DFT results

At the DFT (PBEsol) level, Bi3Sb5P6Se2 (Cm) shows a volume of 24 Å³/atom.